- Hf2Zr2S7Se in #8: r²SCAN m_e* 0.33 mₑ
- Pd2Zr3Si3 in #63: r²SCAN density 7.020 g/cm³, ⟨d_NN⟩ 2.543 Å, unit-cell edge length a 3.930 Å, b lattice parameter 10.44 Å, unit-cell edge length c 13.17 Å, ⟨d_NN⟩ (Pd site, 4-fold coordination) 2.459 Å
- AlCu2Pt2Co in #42, pressure: 6 GPa: PBEsol longest Pt bond length in the first coordination shell 2.891 Å, (V − V_0)/V_0 -3.044 %
- Ni2Fe7 in #164: PBEsol magnetic moment per atom 2.14 μB/atom
- Cd3Pt3Sc2Zr in #38: PET-OMAD-S (machine-learned potential) (remark: without LO-TO splitting) highest optical phonon frequency at Γ 212 1/cm
- Au2NiSn in R3m, +5.4% shear strain between [1-100] and [0001]: r²SCAN electronic DOS in a window of about ±0.2 eV centered on the Fermi energy 0.521 states/eV per atom, average v_F 6.500 10⁵ m/s, E_strain 2.238 meV/atom, shear stress τ 0.803 GPa
- In5N2Sb3 in Cm: PBEsol electronic DOS in a window of about ±0.2 eV centered on the Fermi energy 0.157 states/eV per atom
- Mn4TaTi3 in #69: PET-OMat-S (machine-learned potential) average volume per atom 13.6 Å^3/atom
- VHfSi in #129: PBEsol+DMFT calculated bandgap 0.00 eV
- Hg2MgSSe2 in #156: BEEF-vdW E_f -0.36 eV per atom
- Cd2Al3GaS8 in C2: HSE06 calculated min. direct gap 3.845 eV, harmonic mean of the directional hole effective masses 0.841 mₑ
- Ga4N2AsSb in #25: PBEsol density 5.784 g/cm³, ⟨d_NN⟩ 2.148 Å, unit-cell edge length a 3.168 Å, b lattice parameter 8.206 Å, unit-cell edge length c 5.562 Å, ⟨d_NN⟩ (Ga site, 2-fold coordination) 2.056 Å
- In3Ga4SbAs6 in Cm, -1% biaxial strain in the (001) plane: r²SCAN calculated bandgap 0.00 eV
- BiAc2Li4Rb2Sb3 in #8: HSE06 unit-cell edge length a 20.89 Å, b lattice parameter 4.847 Å, unit-cell edge length c 8.392 Å, density 5.235 g/cm³, ⟨d_NN⟩ 3.062 Å, conventional-cell β 113.7 deg
- Sr2HfTiSe6 in P4mm, at 1.5 GPa: WC electronic DOS in a window of about ±0.2 eV centered on the Fermi energy 0.185 states/eV per atom
- ordered Sn0.1Si0.4Ge0.5 in #44, [100]–[001] shear strain: +2.25%: MACE-MPA-0 (machine-learned potential) E_strain 1.646 meV/atom, shear stress τ 1.014 GPa